Simulation summary

compound & space group & system & functional & result \\
\hline
Y3BiSe2 & P-3m1 & - & r2SCAN+rVV10 & unscreened Drude plasma frequency ħω_p 3.58 eV; lowest bare plasma energy over all polarisations 2.84 eV; lowest plasmon energy 15.40 eV; solar absorptance of an opaque sample 52 %; visible light transmittance of a 10 nm film 55 %; hyperbolic bandwidth 0.00 eV \\
Rb4Mg3SnCl12 & Im-3m & - & r2SCAN+rVV10 & Vzz(Rb) 1.25 ×10²¹ V/m²; asymmetry parameter of the electric field gradient at Rb 0.00; magnitude of the Rb quadrupole coupling constant 4.05 MHz; frequency of the uppermost Rb NQR line 2.02 MHz; Vzz(Mg) -1.15 ×10²¹ V/m²; asymmetry parameter of the electric field gradient at Mg 0.00 \\
Ba3Fe2Sn7 & Cmmm, orthorhombic & - & DFT (r2SCAN) & magnitude of ms(Fe) with SOC 2.89 Bohr magnetons \\
Cu2PtO4 & C2/m & - & DFT (r2SCAN) & Fermi-level DOS including spin-orbit effects 0.21 per eV per atom; atomisation energy per atom including spin-orbit effects 4.09 eV per atom \\
RbZnNpS3 & Cmcm, orthorhombic & - & r2SCAN+rVV10 & energy offset ΔE to the next same-spin valence band 0.00 eV \\
Hf3TiSb2As2 & P3m1, trigonal & - & DFT (r2SCAN) & n(Hf 5d) per atom summed over filled states 3.2; hafnium 5d band centre (filled states only, Fermi level at zero) -3.09 eV; n(Ti 3d) per atom summed over filled states 3.0; titanium 3d band centre (filled states only, Fermi level at zero) -2.17 eV; n(Sb 5s) per atom summed over filled states 1.5; antimony 5s band centre (filled states only, Fermi level at zero) -10.05 eV \\
CoOCl2 & Immm, orthorhombic & - & r2SCAN+U+rVV10 & total magnetic moment per atom 0.9 Bohr magnetons per atom \\
Co(VO)2(PO4)2 & P2_1/c, monoclinic & - & hybrid DFT (HSE06) & calculated min. direct gap 3.37 eV \\
Rb2ZnSnSe4 & I-42m, tetragonal & 119Sn Mössbauer spectrum & r2SCAN+rVV10 & isomer shift at Sn nuclei (CaSnO3 or SnO2 standard) 1.55 mm/s; tin quadrupole splitting Δ 0.34 mm/s; Vzz(Sn) -4.13 ×10²¹ V/m²; asymmetry parameter of the electric field gradient at Sn 0.00 \\
Y2Au4Zn3 & Cmce, orthorhombic & - & DFT (r2SCAN) & C_abs/V of a small sphere in water (400–700 nm) 22 μm²/μm³; C_abs/V of a small sphere in water (700–1350 nm) 4.2 μm²/μm³ \\
PtSe2Br2 & C2/m, monoclinic & - & r2SCAN+rVV10 & average Pt Bader charge 0.31 e; average Se Bader charge 0.14 e; average Br Bader charge -0.29 e \\
Ba3ZnGa & Cmcm & - & r2SCAN+rVV10 & magnitude of the Ga quadrupole coupling constant 3.70 MHz; frequency of the uppermost Ga NQR line 1.85 MHz \\
Li2Mn5O10 & P-1, triclinic & - & r2SCAN+U & total magnetic moment per atom 0.0 Bohr magnetons per atom \\
Y4RuIr & P2_1/c, monoclinic & - & DFT (r2SCAN) & plasma energy 2.37 eV; Fermi velocity vF (rms) 3.46 ×10⁵ m/s; ρλ 31.7 ×10⁻¹⁶ Ω m²; minimum plasma frequency 2.33 eV; maximum plasma frequency 2.41 eV; resistivity × MFP along the best axis 30.5 ×10⁻¹⁶ Ω m² \\
Cs2Ca3(SO4)4 & P21/c & - & DFT (r2SCAN) & ΔEf -2.3 eV per atom \\
La6As2P3Te & C2/m, monoclinic & - & r2SCAN+rVV10 & elastic constant C46 -9.8 GPa \\